{"formula": "TiC on 1.2 nm HfO2 and 0.5 nm SiO2, oxygen plane with 3 C, contact plane with 2 Hf and 2 Ta", "xc": "LDA", "Vth [V]": 0.423, "channel sheet density Ns [10¹²/cm²]": 5.64, "metal gate EWF [eV]": 4.61, "interfacial work of separation [J m-2]": 9.40}